Computed values

Task: estimate the r2SCAN result for IrPdB (P21/m).
Answer: small-sphere absorption in water over the 400–700 nm range 17 μm²/μm³ and small-sphere absorption in water over the 700–1350 nm range 5.6 μm²/μm³

Q: What does r2SCAN give for Y₄ScMg (P4/mmm)?
A: The small-sphere absorption in water over the 400–700 nm range is 21 μm²/μm³ and the small-sphere absorption in water over the 700–1350 nm range is 6.9 μm²/μm³.

Task: estimate the r2SCAN result for Heusler YbAu₂In.
Answer: small-sphere absorption in water over the 400–700 nm range 27 μm²/μm³ and small-sphere absorption in water over the 700–1350 nm range 1.8 μm²/μm³

Task: estimate the r2SCAN result for NbZnAl2 (P4/mmm).
Answer: small-sphere absorption in water over the 400–700 nm range 16 μm²/μm³ and small-sphere absorption in water over the 700–1350 nm range 7.3 μm²/μm³

Q: What does r2SCAN give for LaScGaAl (F-43m)?
A: The small-sphere absorption in water over the 400–700 nm range is 13 μm²/μm³ and the small-sphere absorption in water over the 700–1350 nm range is 3.4 μm²/μm³.

Q: What does r2SCAN give for YNi2Al3 (P6/mmm)?
A: The small-sphere absorption in water over the 400–700 nm range is 15 μm²/μm³ and the small-sphere absorption in water over the 700–1350 nm range is 9.1 μm²/μm³.

Task: estimate the r2SCAN result for Zr2Ni3 (Cmce).
Answer: small-sphere absorption in water over the 400–700 nm range 14 μm²/μm³ and small-sphere absorption in water over the 700–1350 nm range 3.6 μm²/μm³

Q: What does r2SCAN give for SrCa2YPt (P4/mmm)?
A: The small-sphere absorption in water over the 400–700 nm range is 41 μm²/μm³ and the small-sphere absorption in water over the 700–1350 nm range is 7.4 μm²/μm³.

Task: estimate the r2SCAN result for ScH3 (Fm-3m).
Answer: small-sphere absorption in water over the 400–700 nm range 20 μm²/μm³ and small-sphere absorption in water over the 700–1350 nm range 6.4 μm²/μm³

Task: estimate the r2SCAN result for LaPt₂Au₃ (P6/mmm).
Answer: small-sphere absorption in water over the 400–700 nm range 18 μm²/μm³ and small-sphere absorption in water over the 700–1350 nm range 4.2 μm²/μm³

Task: estimate the r2SCAN result for Sc₃CoC₄ (Immm).
Answer: small-sphere absorption in water over the 400–700 nm range 14 μm²/μm³ and small-sphere absorption in water over the 700–1350 nm range 6.1 μm²/μm³

Task: estimate the r2SCAN result for NiCu₅Au₄ (P4/mmm).
Answer: small-sphere absorption in water over the 400–700 nm range 26 μm²/μm³ and small-sphere absorption in water over the 700–1350 nm range 3.0 μm²/μm³

Task: estimate the r2SCAN result for Ta₂MoB₂ (P4/mbm).
Answer: small-sphere absorption in water over the 400–700 nm range 10 μm²/μm³ and small-sphere absorption in water over the 700–1350 nm range 3.8 μm²/μm³

Task: estimate the r2SCAN result for dizirconium carbide (Zr₂C) (R-3m).
Answer: small-sphere absorption in water over the 400–700 nm range 19 μm²/μm³ and small-sphere absorption in water over the 700–1350 nm range 6.9 μm²/μm³

Task: estimate the r2SCAN result for SnAs₃ (Pmm2).
Answer: small-sphere absorption in water over the 400–700 nm range 9.5 μm²/μm³ and small-sphere absorption in water over the 700–1350 nm range 2.4 μm²/μm³

Q: What does r2SCAN give for Mg₂PtCu (P4/mmm)?
A: The small-sphere absorption in water over the 400–700 nm range is 18 μm²/μm³ and the small-sphere absorption in water over the 700–1350 nm range is 3.1 μm²/μm³.

Q: What does r2SCAN give for KSrB₁₂ (Fm-3m)?
A: The small-sphere absorption in water over the 400–700 nm range is 4.3 μm²/μm³ and the small-sphere absorption in water over the 700–1350 nm range is 27 μm²/μm³.

Task: estimate the r2SCAN result for Hf₃Zr₂Rh₂ (C2/m).
Answer: small-sphere absorption in water over the 400–700 nm range 15 μm²/μm³ and small-sphere absorption in water over the 700–1350 nm range 4.9 μm²/μm³

Q: What does r2SCAN give for LaTiPt2Al (I-4m2)?
A: The small-sphere absorption in water over the 400–700 nm range is 18 μm²/μm³ and the small-sphere absorption in water over the 700–1350 nm range is 6.0 μm²/μm³.

Q: What does r2SCAN give for FeNi₉Ge₂ (P4/mmm)?
A: The small-sphere absorption in water over the 400–700 nm range is 15 μm²/μm³ and the small-sphere absorption in water over the 700–1350 nm range is 2.6 μm²/μm³.

Task: estimate the r2SCAN result for CaNi₅Ga₂ (Immm).
Answer: small-sphere absorption in water over the 400–700 nm range 20 μm²/μm³ and small-sphere absorption in water over the 700–1350 nm range 4.0 μm²/μm³

Task: estimate the r2SCAN result for ScTaNb4 (P-1).
Answer: small-sphere absorption in water over the 400–700 nm range 15 μm²/μm³ and small-sphere absorption in water over the 700–1350 nm range 3.3 μm²/μm³

Q: What does r2SCAN give for MnZr₂N₃ (Immm)?
A: The small-sphere absorption in water over the 400–700 nm range is 12 μm²/μm³ and the small-sphere absorption in water over the 700–1350 nm range is 7.3 μm²/μm³.

Task: estimate the r2SCAN result for NiRhCu₄ (P4/mmm).
Answer: small-sphere absorption in water over the 400–700 nm range 17 μm²/μm³ and small-sphere absorption in water over the 700–1350 nm range 3.8 μm²/μm³